reaction Cu(P(CH3)3)(Cp)* → Cu(P(CH3)3)* + (Cp)* on Cu(111); RPBE//rev-vdW-DF2 (remark: no saddle, as the path falls straight to the products; the reactant is unbound in this method, so this means little); forward barrier on the proposed reaction coordinate, measured from the adsorbed reactant: 0.08 eV
GaN(10-10), with one NH2 on each top Ga and one H on each top N, band of the Si-N stretch of NH bonded to Ga and Si (mixed with the skeletal bend at Si bonded to three C and N; one mode per cell) at the reacting site after the step N-H* + SiMe3(NMe2) → N-SiMe3* + HNMe2, 1.0 nm² cell; rev-vdW-DF2 (remark: the product may have lower forms); harmonic frequency ω: 868 cm⁻¹